First-principles data

HSE06 predicts that Ga₃Cu₂Fe (P4/mmm) (remark: doubtful: a missing or small moment may come from starting with too little spin, or none) has a N(E) within ~0.4 eV of EF of 0.163 states/eV per atom. SOGGA11 predicts that a neutral Mo-on-Al antisite (site 2 of 4) in WMoCuAl9 (P312) (36-atom cell) has a N(E) within ~0.4 eV of EF of 0.407 states/eV per atom. vdW-DF2 predicts that a neutral As vacancy (site 2 of 3) in Ga4AlN2As3 (R3m) (30-atom cell) has a N(E) within ~0.4 eV of EF of 0.169 states/eV per atom. HSE06 predicts that a neutral Nb vacancy (next to 8 Nb) in Nb3Mo (P4/mmm) (32-atom cell) has a N(E) within ~0.4 eV of EF of 0.873 states/eV per atom. SCAN predicts that GaIn₂Te₂Se (I4mm) has a N(E) within ~0.4 eV of EF of 0.413 states/eV per atom. HISS predicts that Cu substituting for Ni (next to 8 Ni and 4 V) in V4Ni5 (I4/mmm) (1 in 15) has a N(E) within ~0.4 eV of EF of 0.569 states/eV per atom. PBEsol gives Zn substituting for Pd in La2CoPdC (P4/mmm) (1 in 6) a N(E) within ~0.4 eV of EF of 0.569 states/eV per atom. HISS predicts that Ti₆Ge₂Pt (P6̄2m) has a N(E) within ~0.4 eV of EF of 0.607 states/eV per atom. HSE06 predicts that a neutral vacancy on the indium sublattice (next to 3 Cu, 6 In and 2 Ni) in In₃CuNi (P3m1) (simulation box of 30 atoms) (remark: doubtful) has a N(E) within ~0.4 eV of EF of 0.247 states/eV per atom. HSE06 gives a neutral vacancy on the palladium sublattice (site 1 of 4) in Pd₉Ti₂Mg (P4/mmm) (simulation box of 48 atoms) a N(E) within ~0.4 eV of EF of 0.318 states/eV per atom. BEEF-vdW predicts that Sc2HfNiCu2Al3 (Cm) has a N(E) within ~0.4 eV of EF of 0.576 states/eV per atom. mBEEF predicts that Pt2NiAgCu8 (P2/m) has a N(E) within ~0.4 eV of EF of 0.556 states/eV per atom. HSE12s gives neutral interstitial hydrogen in AuPd₂Te₆ (P3̄1m) (simulation box of 27 atoms) (remark: doubtful: the cells may differ in a second way, such as a distortion that only some of them made, so their differences needn't come from the stated change) a N(E) within ~0.4 eV of EF of 0.420 states/eV per atom. r2SCAN+SOC gives mercury substituting for silver in SnAg₂BeTe₄ (I4̄2m) (sublattice concentration 1/8) (remark: doubtful: the average over energy may be far from the value at the Fermi level itself, and can even change the other way) a N(E) within ~0.4 eV of EF of 0.199 states/eV per atom. r2SCAN+D3(BJ)-ATM gives TiMoCN (P63mc) a N(E) within ~0.4 eV of EF of 0.401 states/eV per atom, a spin polarization around the Fermi energy of -7.08 % and a largest local spin magnetic moment μ_spin of 0.510 Bohr magnetons. optB86b-vdW predicts that zirconium substituting for titanium in NbTi₃N₄ (Pm3̄m) (sublattice concentration 1/12) has a N(E) within ~0.4 eV of EF of 0.444 states/eV per atom. r2SCAN+SOC gives Sb substituting for Ta in TaPd (P4/nmm) (1 in 16) a N(E) within ~0.4 eV of EF of 0.502 states/eV per atom. PBEsol gives gold substituting for nickel in rock-salt nickel(II) oxide (Au doping level: 12.5%) (remark: not the ground state; doubtful: the moment doesn't fit the electron count, so bands are partly filled on this k-mesh) a N(E) within ~0.4 eV of EF of 0.664 states/eV per atom, a spin polarization around the Fermi energy of -28.55 %, a total spin magnetic moment of the cell of 10.25 Bohr magnetons and a largest local spin magnetic moment μ_spin of 1.395 Bohr magnetons. r2SCAN+SOC gives a neutral Mo vacancy (site 1 of 5) in TaWMo14 (P4/mmm) (32-atom cell) a N(E) within ~0.4 eV of EF of 0.568 states/eV per atom. MS-PBEl gives a neutral vacancy on the selenium sublattice in Al₂CuSe₄ (P4̄2m) (simulation box of 28 atoms) a N(E) within ~0.4 eV of EF of 0.461 states/eV per atom. r2SCAN+D3(BJ) gives calcium substituting for strontium in SnAl₃Sr₂ (R3̄m) (sublattice concentration 1/8) a N(E) within ~0.4 eV of EF of 0.386 states/eV per atom. r2SCAN predicts that NiRh₃ (Pmmm) has a N(E) within ~0.4 eV of EF of 1.517 states/eV per atom. r2SCAN+D3(BJ) predicts that Zr2Al2Si2C5 (R-3m) has a N(E) within ~0.4 eV of EF of 0.127 states/eV per atom. vdW-DF-cx gives zirconium substituting for titanium in Al₆WTi (C2/m) (sublattice concentration 1/6) a N(E) within ~0.4 eV of EF of 0.310 states/eV per atom.